We ran r2SCAN meta-GGA on Al on Ni's site in NiSi2 (Fm-3m) (remark: not checked against measurements) and found that its solution energy (against bulk Al and bulk Ni) is 3.11 eV.
When interstitial B in Ti2AlN (P63/mmc) (most stable site, B next to 3 Al and 6 Ti, B taken from α-rhombohedral B) is calculated with r2SCAN meta-GGA (remark: not checked against measurements), the solution energy (without zero-point energy) is 0.81 eV.
We ran r²SCAN+rVV10 on r²SCAN geometries on an extra Mo atom in amorphous Y2O3 (charge 0, mean over cells' lowest sites) (remark: not checked against measurements; a learned potential made the glass; charge or spin leaves the guest in some cells; the glass settled further in some cells) and found that its solution energy (against bulk Mo) is 3.34 eV and its solution energy (against a free Mo atom) is -2.64 eV.
We ran RPBE on rescaled r²SCAN geometries on fluorine trapped by the carbon vacancy in WC (P6̄m2) (F coordination: 6 W + 8 C, incl. E_f of the C vacancy, μ_F from F₂(g), μ_C from elemental C) (remark: not checked against measurements) and found that its solution energy (without zero-point energy) is 1.17 eV and its solution energy (with zero-point energy from r2SCAN) is 1.20 eV.